Within SG4, a sheet of TiSnSSe3 [Cm] (1 layer) (remark: doubtful) is found to have a work function of 5.65 eV. Within rev-vdW-DF2, a (110)-oriented Ir5W4Mg surface [#123] (film 7.9 angstroms in thickness) is found to have a work function of 5.05 eV. The (100) surface of Fe2PdNi2 [P4/mbm] (13.5 Å film) was studied in TASK, where its work function equals 3.79 eV. a (100)-oriented AgPt4 surface [#87] (film 9.4 angstroms in thickness) was studied in r2SCAN+rVV10, where its work function equals 5.29 eV. The (110) surface of Mg4ScZn5 [P4/mmm] (9.2 Å film) was studied in HISS, where its work function equals 3.79 eV. Within hybrid DFT (HSE06), a (110)-oriented Hf2C surface [#227] (film 8.1 angstroms in thickness) is found to have a work function of 3.33 eV. a (010)-oriented PtHf2Ge2 surface [#12] (film 8.1 angstroms in thickness) was studied in DFT (PBEsol), where its work function equals 4.54 eV. Within DFT-LDA, a (100)-oriented Au3V surface [#129] (film 4.7 angstroms in thickness) is found to have a work function of 4.78 eV. a (11-20)-oriented Al2NiTi surface [#156] (film 5.6 angstroms in thickness) was studied in hybrid DFT (HSE06), where its work function equals 3.74 eV. A sheet of CuO2 [R-3m] (1 layer) was studied in rev-vdW-DF2, where its work function equals 7.76 eV. a (001)-oriented Ni4SrP2 surface [#136] (film 5.2 angstroms in thickness) was studied in DFT (PBEsol), where its work function equals 3.47 eV. a (100)-oriented Cu3Au2Pt2 surface [#2] (film 8.1 angstroms in thickness) was studied in hybrid DFT (HSE06), where its work function equals 4.89 eV. a (010)-oriented NiHf2GeSi surface [#12] (film 3.9 angstroms in thickness) was studied in hybrid DFT (HSE06), where its work function equals 4.38 eV. A (101) film of Ti2Ni (about 14 Å thick ({310} on the underlying cubic axes), with Nb for the outermost Ti) was studied in DFT-LDA, where its work function equals 3.44 eV. a (10-10)-oriented Ni6Ge2Si surface [#189] (film 16.7 angstroms in thickness) was studied in DFT (r2SCAN), where its work function equals 4.90 eV. a (11-20)-oriented InTi2N surface [#160] (film 9.1 angstroms in thickness) was studied in r2SCAN+SOC, where its work function equals 3.49 eV. a (110)-oriented ZnCo2Si surface [#123] (film 15.2 angstroms in thickness) was studied in DFT-LDA, where its work function equals 5.08 eV. Within DFT (PBEsol), a (100)-oriented BiGa2SbO8 surface [#65] (film 9.7 angstroms in thickness) is found to have a work function of 7.15 eV. Within DFT-LDA, a 2D sheet of VZrHfS6 [#8] (2-layer-thick film) is found to have a work function of 5.98 eV. a (110)-oriented Sc3Te2Se2 surface [#12] (film 3.7 angstroms in thickness) was studied in DFT (r2SCAN), where its work function equals 4.20 eV. Within hybrid DFT (HSE06), a (010)-oriented AgIrMoW surface [#25] (film 20.2 angstroms in thickness) is found to have a work function of 4.92 eV. Within hybrid DFT (HSE06), a film, in (101) orientation, of Sr6Sb3O2 (around 15 Å in thickness, indices relative to the ordered structure's axes, outermost O exchanged for C) is found to have a work function of 3.52 eV. a (100)-oriented TiZr5C6 surface [#12] (film 6.9 angstroms in thickness) was studied in r2SCAN+SOC, where its work function equals 3.55 eV. N_O in a sheet of SnO (tin monoxide) (N doping level: 25%) was studied in WC, where its work function equals 4.81 eV. Within DFT (r2SCAN), a (001)-oriented Ga2InPd8 surface [#71] (film 6.1 angstroms in thickness) is found to have a work function of 4.91 eV. a (100)-oriented PtCoFe surface [#107] (film 6.7 angstroms in thickness) was studied in HSE12s, where its work function equals 4.05 eV. Within DFT (PBEsol), a (11-20)-oriented Al3Cu4Ag surface [#156] (film 4.1 angstroms in thickness) is found to have a work function of 4.46 eV. a (100)-oriented RhSrGe3 surface [#107] (film 6.6 angstroms in thickness) was studied in HISS, where its work function equals 3.81 eV. The (10-11) surface of MnSn [P6/mmm] (4.2 Å film) was studied in DFT (r2SCAN), where its work function equals 4.04 eV. a (001)-oriented Al8Ir2W surface [#71] (film 5.5 angstroms in thickness) was studied in DFT (r2SCAN), where its work function equals 4.53 eV. a (100)-oriented Tc2P3 surface [#12] (film 10.2 angstroms in thickness) was studied in DFT (PBEsol), where its work function equals 5.11 eV. The (110) surface of IrPt8 [I4/mmm] (17.6 Å film) was studied in r2SCAN+SOC, where its work function equals 5.64 eV.